Simulation summary

| Crystal | Case | Method | Remark | Forward activation barrier from the adsorbed reactant [eV] |
|---|---|---|---|---|
| surface reaction CHCCHCHCC_ads → CCCHCHCC_ads + H_ads on single-crystal Mo(111) | - | rev-vdW-DF2 | this method missed its lab check | 0.54 |
| decomposition of surface-bound SiH2OC(CH3)(CHC(CH3)(O)) to adsorbed acetylacetonate and adsorbed SiH2 on copper (111) | acac: acetylacetonate | optB88-vdW//rev-vdW-DF2 | the same calculation in rev-vdW-DF2 missed its lab check | 0.89 |
| Mo(HCl)(NH2)Cl* → Mo(NH2)Cl* + HCl* on the Mo/N-terminated β-Mo2N(001) surface | - | optB88-vdW//rev-vdW-DF2 | the same calculation in rev-vdW-DF2 missed its lab check; only an estimate, as no saddle converged | 0.19 |
| surface reaction NiI2_ads → NiI_ads + I_ads on single-crystal Ni(111) | - | optB88-vdW//rev-vdW-DF2 | the same calculation in rev-vdW-DF2 missed its lab check; the saddle has no imaginary mode on a rigid slab | 0.33 |
| CH3CNCH2* -> CH3CNCH* + H* on δ-Ni2Si(100) with Ni termination, in the b < a < c setting | - | RPBE//rev-vdW-DF2 | - | 0.87 |
| the reaction RuO(Me-amd)* → RuO* + Me-amd* on Ru(10-15) | Me-amd: N,N'-dimethylacetamidinate | optB88-vdW//rev-vdW-DF2 | the same calculation in rev-vdW-DF2 missed its lab check; the barrier may be too low, as DFT didn't follow the whole path | 0.77 |
| Ir(PF3)2* → Ir(PF3)* + PF3* on Al/Ir-terminated IrAl(110) | - | optB88-vdW//rev-vdW-DF2 | the same calculation in rev-vdW-DF2 missed its lab check; an earlier saddle may be higher | 1.24 |
| reaction Al(Me-amd)* → Al* + Me-amd* on Ir(111) | Me-amd: N,N'-dimethylacetamidinate | r2SCAN+rVV10//rev-vdW-DF2 | the same calculation in rev-vdW-DF2 missed its lab check | 0.79 |